Calculated properties

Q: What does r2SCAN give for ZrAuCu₄ [F-43m]?
A: The cell parameter a is 6.920 angstrom.

Task: estimate the r2SCAN result for Zr substituting for Sc in Sc2HfRh9 [P4/mmm] (1 in 8).
Answer: cell parameter a 3.909 angstrom, unit cell dimension c 11.71 angstrom, average of the 12 shortest interatomic distances from the doping site 2.772 angstrom and relative change in volume per atom 0.219 %

Task: estimate the r2SCAN result for InGa2N2As [Imm2].
Answer: cell parameter a 3.489 angstrom, lattice constant b 3.629 angstrom, unit cell dimension c 15.13 angstrom, ρ 6.193 g/cc, mean nearest-neighbour distance 2.103 angstrom and minimum distance between any two atoms 2.001 angstrom

Q: What does r2SCAN give for Sc₆SeS₅ [C2/m]?
A: The cell parameter a is 6.430 angstrom, the lattice constant b is 11.15 angstrom and the unit cell dimension c is 6.439 angstrom.

Q: What does r2SCAN give for In substituting for Zn in CaZn2Ga3 [P6/mmm] (1 in 12)?
A: The cell parameter a is 5.626 angstrom, the unit cell dimension c is 4.166 angstrom, the average of the 6 shortest interatomic distances from the doping site is 2.770 angstrom and the relative change in volume per atom is 2.368 %.

Q: What does PBEsol give for Ni₃AuC [Pm-3m]?
A: The cell parameter a is 3.789 angstrom.

Q: What does HSE06 give for a substitutional Ta impurity at the Al site in zinc blende AlSb (1 out of 27)?
A: The cell parameter a is 6.181 angstrom, the average of the 4 shortest interatomic distances from the doping site is 2.740 angstrom and the relative change in volume per atom is 0.529 %.

Task: estimate the r2SCAN result for a substitutional Cd impurity at the Cu site in Hf₆PdCu [C2/m] (1 out of 4).
Answer: cell parameter a 6.325 angstrom, lattice constant b 6.323 angstrom, unit cell dimension c 8.606 angstrom, average of the 12 shortest interatomic distances from the doping site 3.012 angstrom and relative change in volume per atom 1.321 %